Calculated properties

crystal & symmetry & case & functional & remark & result \\
\hline
Ge-Si scission intermediate (SiGe model cluster: Ge(SiH$_{3}$)$_{3}$-SiH$_{3}$, etchant: F⁻, solvent: water) & - & 3 further explicit waters, etchant at 1 mol/L, direct path with no adduct; at this point: with the bond broken and a new group on the center & ωB97M-V/SMD//B3LYP-D4 & - & WBI of the Ge–Si bond to the leaving group 0.06; IAO charge on the central Ge atom 0.30 e; intrinsic atomic orbital (IAO) charge of the departing silicon -0.23 e; Wiberg bond index of the newly formed Ge–F bond 0.48 \\
the gas-phase dissociative electron attachment e⁻ + Hnacnac → CH3NHCCHC(CH3)NCH3⁻ + CH3 & - & parent molecule: N,N'-dimethyl-2,4-pentanediimine (enamine) & PBE0-D3(BJ)//ωB97X-D3(BJ) & not checked against measurements & thermochemical threshold at 0 K 3.06 eV \\
reaction NH3* → NH2* + H* on Ru(0001) precovered with 1.9 chd per nm² & - & 1.59 nm² cell, chd: 1,3-cyclohexadiene & rev-vdW-DF2 & this method missed its lab check on clean surfaces' barriers & E$_{a}$ from the adsorbed reactant 1.12 eV; activation barrier for the back reaction starting from separately adsorbed products 1.43 eV \\
TaN & No. 187 & isolated 2.16 nm thick (0001) slab, 15 atomic layers, Ta-terminated on both sides, T = 300 K, transport along [1$\bar{1}$00] & PBEsol on rescaled r2SCAN geometries & not checked against measurements; functionals differ widely on its moments & G$_{ball}$/W 9.02 G₀/nm; Sharvin conductance per unit area 0.324 ×10¹⁵ S/m²; ratio of ballistic conductance per cross-sectional area to that of the bulk 6.99; conductivity relative to bulk at the same constant relaxation time 6.45 \\
β-Si$_{3}$N$_{4}$(0001) with a mixed termination of 6.0 NH$_{2}$ nm⁻² and 6.0 NH nm⁻² & - & etch step (*N)2(*NH)Si(OCH3) + HF(g) + H2O(g) → (*N)2SiF(OCH3)···*NH2 + H2O(g) (HF adding across the Si-N back bond (to *NH), with H2O as the proton's relay), 1.50 nm² supercell & HSE06-D3(BJ)//r2SCAN+rVV10 with a ωB97M-V cluster correction & not checked against measurements & total binding energy of the two coadsorbed reactants relative to the free molecules and surface (negative if bound) -1.18 eV; energy of the separated products relative to the separated reactants 0.32 eV; ΔE$_{rxn}$ from isolated reactants to adsorbed products (before desorption) -0.16 eV; desorption energy of the gas-phase product 0.48 eV \\
CH$_{3}$-covered Ir(111) & - & 1.03 nm² surface supercell & RPBE//rev-vdW-DF2 & the surface itself rearranges; a forced packing, past saturation & ΔE$_{ads}$ per adsorbate (mean, 12.6 nm^-2, negative = exothermic) -0.52 eV \\
substitutional nitrogen impurity (N_O) in amorphous In-Ga-Zn-O of composition In:Ga:Zn = 3:2:1 & - & charge +1, as N bonded to an O, with O bonded to Ga at 1.87 Å, Zn at 2.03 Å, and N bonded to Ga at 1.98 Å, In at 2.19 Å, In at 2.26 Å & r²SCAN & a learned potential made the glass & O-N bond length 1.544 angstrom; harmonic wavenumber of the highest localised defect vibration (host immobilised) 750 1/cm; q$_{Bader}$ of that O -0.94 e; q$_{Bader}$ of that N -0.86 e \\
isolated slab with 6 metal-atom layers built from bulk P42/nmc ZrO$_{2}$ in the (100) orientation & - & Miller indices referred to a 3.6 × 3.6 × 5.2 Å cell, clean surface & one-shot HSE06 on r2SCAN+rVV10 orbitals and geometries & not checked against measurements; the film left that phase as it relaxed, and what it became depends on the search; the k-mesh can miss a band edge & ionization energy averaged over both surfaces 6.80 eV; mean electron affinity of the two faces 1.60 eV; theoretical band gap E$_{g}$ (counting any surface states) 5.20 eV \\